Simulation summary

Formula & Space group & Case & Method & Remark & Result \\
\hline
a-HfO₂ on a-In₃GaZn₂O₈ & - & Hf atom (bonded to 6 O at 1.98 to 2.26 Å; 2.6 Å from the defect's centre; 3.0 Å into the amorphous HfO2 from the interface) at interstitial H (charge +1; 0.7 Å into the amorphous HfO2 from the interface) in a stack & r2SCAN ΔSCF on HSE06 geometries & atoms' shifts narrowly missed their lab check; one small model of the interface; the frozen core made Hf's shifts 21% too large in test molecules & Hf 4f core-level shift (CLS) referenced to the same atom in the defect-free cell 0.36 eV \\
Si & Fd3̄m, No. 227 & substitutional Co on the Si site at the 90° Shockley partial dislocation, Burgers vector 1/6⟨112⟩, line along ⟨110⟩, glide plane (111), core structure: glide set, with the double-period reconstruction, one defect per 15.4 Å of line & r2SCAN & - & shortest interatomic distance from Co in the bulk crystal (charge state -1) 2.25 Å; Löwdin charge of Co in the bulk, charge state -1 0.56 e; Hirshfeld moment on the Co atom in the bulk crystal (q = -1) 1.36 μ_B \\
4H-SiC & - & vacancy-scandium pair (V_C–Sc_Si), 4H polytype, charge -2, spin 1/2, on the hexagonal site of C and the quasi-cubic site of Si, about Cs symmetry, nucleus: C with 4 Si at 1.85 to 1.90 Å, 3.58 Å from the atom with the most spin, mean of 2 alike & DD-PBE0 on HSE06 geometries & - & ¹³C Fermi contact term a 8.87 MHz; dipolar ¹³C hyperfine coupling constant T (A∥ = a_iso + 2T) 1.88 MHz; spin-up minus spin-down electron count in the atom's Voronoi cell 0.017 electrons \\
TiN & Fm-3m & B step (close-packed, with a triangular microfacet) on the Ti-ended (111) surface, unreconstructed, one layer high, from the vicinal (553) surface with terraces 11.2 Å wide, lowest-energy edge termination in PBEsol at midway chemical potentials, whose least coordinated atom is Ti with 3 neighbours, with 0.67 more N atoms per period than the crystal and its terraces would have, for the N atom with 4 neighbours within 2.53 Å & PBEsol & - & outward displacement from the bulk position normal to the vicinal surface -0.07 Å; average relative bond-length change Δd/d_bulk -4.5 % \\
[Ce(C₂O₄)₃(H₂O)₂]3- in aqueous media & - & distorted dodecahedral, doublet, ligand bound by 6 carboxyl O; ligand, in any protonation state: oxalate & ωB97M-V/SMD//B3LYP-D4 with no outer waters & - & ε_HOMO -8.035 eV; ε_LUMO (orbital may be diffuse) 0.708 eV; continuum solvation energy -1522.8 kJ mol⁻¹; dipole moment relative to the centre of mass 20.16 D \\
lone Co adatom on two epitaxial Al monolayers strained to the in-plane lattice of the underlying Ru(0001) & - & - & transition-state theory on r2SCAN+rVV10 & not checked against measurements; the adatom is metastable, as it's lower once it enters or rearranges the surface; the added element's arrangement is assumed; the prefactor is assumed, and may be tenfold off; only a scale, as the barrier is under 3 kT & atomic exchange rate per path, adatom with surface atom, at 25 °C 3.9e+12 s⁻¹; atomic exchange rate per path, adatom with surface atom, at 100 °C 3.8e+12 s⁻¹; atomic exchange rate per path, adatom with surface atom, at 250 °C 3.8e+12 s⁻¹; atomic exchange rate per path, adatom with surface atom, at 400 °C 3.8e+12 s⁻¹ \\
GaN(101̄0) with all outermost Ga and N atoms singly capped by F and H respectively & - & etch step *GaF + HF(g) → *GaF-F + H (on 1 N) (HF splitting its H-F bond), 0.99 nm² surface cell & RPBE//r2SCAN+rVV10 & not checked against measurements & pre-reaction adsorption energy (negative = favorable) -0.19 eV; product energy minus the sum of the isolated reactant energies 0.84 eV \\
encounter complex in the gas-phase protolytic reaction of ReCl₅ with N₂H₄ yielding Re(NH₂NH)Cl₄ and HCl & - & triplet multiplicity & ωB97X-V & - & distance between the Re and Cl atoms whose bond is broken in the reaction 2.27 Å; Mayer bond order for the rhenium–chlorine bond that undergoes cleavage in the reaction 1.08; distance between the H and N atoms whose bond is broken in the reaction 1.02 Å; Mayer bond order for the hydrogen–nitrogen bond that undergoes cleavage in the reaction 0.94; Re–N separation for the bond created by the reaction 2.23 Å; Mayer bond order for the rhenium–nitrogen bond established in the course of the reaction 0.57 \\
non-crystalline In-Ga oxide of metal composition In:Ga = 1:1 & - & O atom (bonded to 2 In and 1 Ga; to 3 In and 1 Ga without the defect; 3.85 Å from the defect) at interstitial H (charge -1; as H on metal; nearest metals Ga at 1.6 Å, In at 2.0 Å, Ga at 2.7 Å, In at 2.7 Å and Ga at 3.3 Å) & LAK on r2SCAN geometries & such values missed their lab check; a learned potential made the glass; usually not the lowest form at this charge & electric quadrupole coupling constant C_Q of the O-17 nucleus 4.34 MHz \\
manganese replacing aluminum at a Σ5 (210)[001] symmetrical tilt boundary in CsCl-structured NiAl & - & solute coverage 1.36 atoms/nm² & r2SCAN & - & shortest Mn-Ni contact 2.49 Å; shortest Mn-Al contact 2.85 Å; Bader charge of the Mn solute 0.58 e; grain boundary expansion relative to the clean boundary, measured along the boundary normal 0.00 Å; Mn impurity moment 3.74 μ_B \\
Ni(EtCp) adsorbed on Ni/Si-terminated NiSi(111) precovered with 1.3 (EtCp) per nm² & - & 1.54 nm² cell & rev-vdW-DF2 & this method missed its lab check on clean surfaces & formation energy, ΔE_form, using solid Ni, CH₄ gas and H₂ gas as references 5.31 eV \\
bare Rh(111) surface & - & Cl atom (bonded to 3 Rh of the surface; one of 2 alike) of reacted WOCl4 (split into Cl2OW (on Rh) and 2 × Cl (on Rh)), adsorption density 1.01 nm⁻² & RPBE ΔSCF on r2SCAN+rVV10 geometries & its lab check passed, but had no case like this; other products may be lower & E_B(Cl 2p3/2) (E_F = 0, calibrated to one experimental line) 198.65 eV \\
monoclinic HfO2 & P21/c & C on O's site next to S on O's site, charge +1, spin 1/2, on the O site with 3 Hf at a mean 2.08 Å and the O site with 3 Hf at a mean 2.08 Å, about C1 symmetry, nucleus: O with 3 Hf at 2.04 to 2.16 Å, 3.93 Å from the atom with the most spin & HSE06 & - & ¹⁷O hyperfine coupling (A_xx + A_yy + A_zz)/3 -5.92 MHz; anisotropic ¹⁷O hyperfine coupling constant b (A∥ = a + 2b) -3.32 MHz; ¹⁷O NQCC 1.13 MHz; quadrupole asymmetry parameter 0.65; spin-up minus spin-down electron count in the atom's Voronoi cell 0.021 electrons; net s-electron spin within the atom's projector augmented-wave sphere 0.001 electrons \\
amorphous InGaZnO4 with 6.9 OH per nm² & - & surface Ga atom (bonded to 3 O, and to O of the adsorbate; 1.5 Å below the adsorbate-free surface's top heavy atom) beside the adsorbed product of the step O-Ta(NtBu)(NEt2)2* + H2O → O-Ta(NtBu)(NEt2)(OH)* + HNEt2 (earlier: Ta(NtBu)(NEt2)3 binds at O-H and loses NEt2 as HNEt2), coverage 0.86 per nm² & r2SCAN ΔSCF on r2SCAN+rVV10 geometries & its lab check passed, but had no case like this; one small patch, and a learned potential made the glass; the surface is metastable, as it has a lower form; its calibration, in a metal, may not carry over; the product may have lower forms & E_B(Ga 2p3/2) (adsorbate-free surface E_vac = 0, calibrated to one experimental line) 1122.26 eV \\
corundum (Al₂O₃) & - & osmium dopant on an aluminum site (Os_Al), charge 0, spin 1/2, about C3 symmetry, nucleus: Al with 6 O at 1.85 to 1.97 Å, 2.81 Å from the atom with the most spin, mean of 3 alike & HSE06 & the isotropic part lacks core polarization & principal ²⁷Al hyperfine coupling of smallest magnitude 4.13 MHz; intermediate-magnitude principal value of the ²⁷Al hyperfine tensor 4.27 MHz; ²⁷Al principal hyperfine constant A_ii (largest in magnitude) 6.29 MHz \\
Hacac adsorbed on Co/Si-terminated CoSi2(110) & - & Hacac: acetylacetone (enol) & RPBE//rev-vdW-DF2 & the same calculation in rev-vdW-DF2 missed its lab check & chemisorption or physisorption energy (negative if bound) 0.18 eV; formation energy taking CH₄(g), H₂O(g) and H₂(g) as reference states 6.30 eV \\
m-ZrO₂ & - & fluorine-calcium pair (F_O–Ca_Zr), charge 0, spin 1/2, on the O site with 3 Zr at a mean 2.09 Å, about C1 symmetry, nucleus: Ca with 1 F at 2.23 Å and 6 O at 2.26 to 2.40 Å, part of the defect, 2.36 Å from the atom with the most spin & HSE06 & this charge is never the stable one; the isotropic part lacks core polarization & isotropic hyperfine coupling constant a_iso of ⁴³Ca -10.6 MHz; anisotropic ⁴³Ca hyperfine constant b (A∥ = a + 2b) -2.46 MHz \\
gaseous IrH(CH2CHCH2)(CH3)(CO)3 & - & - & ωB97X-D3(BJ) & - & dipole moment μ 1.74 D \\
Cu & Fm3̄m, No. 225 & solute element Pt at the (111)-oriented free surface, stepped (557) surface, no reconstruction, 12.4 Å wide terraces, close-packed A steps decorated with one Pt adatom every 7.6 Å & PBEsol & converged only to about 0.04 eV & work-function shift Δφ with respect to the clean surface 0.11 eV \\
reaction MoH(Cp)* → Mo(Cp)* + H* on Mo/Si-terminated tetragonal MoSi2(110) & - & - & rev-vdW-DF2 & this method missed its lab check; the top lies below the separated reactants or products & energy barrier for the surface reaction from the adsorbed initial state 0.76 eV \\
amorphous In-Ga-Zn oxide (In:Ga:Zn = 1:1:2) & - & O atom (bonded to 1 In, 1 Ga and 1 Zn; 3.27 Å from the defect) at an O vacancy (charge 0; the missing O was bonded to 1 Ga and 2 Zn; nearest metals Zn at 1.6 Å, Ga at 1.6 Å, Zn at 2.1 Å, Zn at 3.3 Å and Ga at 3.3 Å) & r2SCAN & not checked against measurements; a learned potential made the glass; includes a lasting rearrangement of the glass; with the core hole its sign may differ & initial-state O 1s core-level binding energy shift relative to the O average in the defect-free film -0.10 eV; initial-state contribution to the O 1s binding energy shift, referenced to the same atom with no defect present -0.06 eV \\
wurtzite ZnO & P63mc & Li on Zn's site next to Na on Zn's site, in its lowest form at each charge & DD-r2SCAN & the pair may not be bound; not checked against measurements & Ω_rel for q = -2 with E_F at the valence-band maximum 1.7 Å3; relaxation volume in charge state -2 with the Fermi level at the conduction band minimum -3.3 Å3; formation energy shift per percent of tensile biaxial (001) strain, q = -2, at E_F = E_V -22 meV/%; dE_f/dε (uniaxial stress ∥ [100], tensile ε > 0, q = -2, E_F = E_VBM) -6 meV/% \\
α-cristobalite SiO2(101) with 4.9 single silanols per nm² & - & reaction O-SbCl2* + Se(SiMe3)2 → O-SbCl(Se(SiMe3))* + SiMe3Cl (ligand swap with a co-reactant; following O-H* + SbCl3 → O-SbCl2* + HCl; the grafted Sb is bonded to one O of the surface), 1.63 nm² cell & r2SCAN+rVV10 & - & zero-point vibrational contribution to the activation energy out of the adsorbed precursor state 0.01 eV; ZPE correction to the transition state energy, referenced to the separated reactants 0.01 eV; ZPE shift of the initial-state adsorption energy (before reaction) 0.01 eV; zero-point energy correction to the reaction energy from the separated reactants to the separated products -0.02 eV \\
Ru at the Σ3 (111)[1-10] symmetric tilt grain boundary in bcc W & - & substituting for W, 2.87 solute atoms per nm² & LAK + Landauer transport & the same calculation in r2SCAN missed its lab check on pure metals' clean boundaries; the functionals differ widely on the added resistance; may not be converged & added area-specific resistance vs. the undoped boundary 0.13 fΩ m²; Sharvin-corrected specific resistance 1.80 fΩ m²; average probability of electron reflection 57.0 %; Landauer conductance divided by cross-sectional area 0.3163 ×10¹⁵ S/m² \\